Formula, Case, Theory, Remark, "Reaction energy relative to isolated adsorbed species, without coadsorbate interactions [eV]"
bond cleavage in CH3OH* yielding CH2OH* and H* on the (0001) facet of Ru after preadsorption of 1.3 C5H4Et per nm², 1.59 nm² cell, RPBE//rev-vdW-DF2, not checked against measurements, 0.42